Simulation summary

According to RPBE ΔSCF on r2SCAN+rVV10 geometries, a surface Cu atom (bonded to 9 Cu, and to Si of the adsorbate; level with the adsorbate-free surface's top heavy atom; one of 2 alike) beside the adsorbed product of the step SiH3* → SiH2* + H* (earlier: SiH4 dissociates at its bond to H) on bare Cu(111) (coverage 1.14 per nm²) (remark: its lab check passed, but had no case like this; the product may have lower forms) has a Cu 2p3/2 BE (vs. EF, one-point calibration to experiment) of 933.03 eV and an EB(Cu 2p3/2) − EB(substrate Cu 2p3/2) of 0.22 eV.